First-principles data

LaCeTiO5 (P21/m, no. 11)
functional: r2SCAN
remark: the magnetic order is undecided
largest atomic moment: 0.90 μB
magnetisation: 0.10 T
lead of parallel spins over the best other order: 0.0 meV per magnetic atom

Sc3BiAs (P4/nmm, no. 129)
functional: r2SCAN
remark: the magnetic order is undecided
largest atomic moment: 0.39 μB
magnetisation: 0.05 T
size of the spin polarisation at Fermi level: 27 %
lead of parallel spins over the best other order: 0.0 meV per magnetic atom

Zr5CoRhIn (P4/mmm)
functional: r2SCAN
remark: the magnetic order is undecided
largest atomic moment: 1.56 μB
magnetisation: 0.00 T
size of the spin polarisation at Fermi level: 0.00 %

Pb4Os4O13 (F-43m)
functional: r2SCAN
largest atomic moment: 0.89 μB
magnetisation: 0.00 T
size of the spin polarisation at Fermi level: 0.00 %
lead of parallel spins over the best other order: -131.2 meV per magnetic atom